Computed values

formula	case	functional	remark	result
oxygen-vacancy–sulfur complex near the interface of an amorphous HfO₂ film on amorphous In₃GaZn₂O₈	0.5 Å into the amorphous In3GaZn2O8 from interface 1	HISS	one site in one model; includes a wider rearrangement of the stack; the same calculation in HSE06 missed its lab check	Et − Ev (+4/0), a-In₃GaZn₂O₈ 1.92 eV
near-interfacial V_O in an amorphous Al₂O₃/In₃GaZn₂O₈ bilayer, both layers amorphous	2.6 Å into the amorphous In3GaZn2O8 from interface 1	HSE06	one site in one model; the glass itself may hold the carrier; the defect moves or rebonds away from this site; a lower structure may be missing; this method missed its lab check	Et − Ev (+2/0), a-In₃GaZn₂O₈ 2.11 eV